At the r²SCAN level, Sc3ZrRu (space group C2/m) shows a resistivity–mean free path product along the worst axis of 46.3 ×10⁻¹⁶ Ω m². At the r²SCAN level, LaMg6Zn2 (space group P4/mmm) shows a resistivity–mean free path product along the worst axis of 17.0 ×10⁻¹⁶ Ω m².